Computed values

| compound | theory | trap depth of the first electron [eV] | correlation energy (U) [eV] | Eb [eV] |
|---|---|---|---|---|
| threefold-coordinated oxygen vacancy adjacent to Sr in HfO2 at Δμ(O) = −3 eV | r2SCAN (Freysoldt) | 1.34 | 0.996 | 1.87 |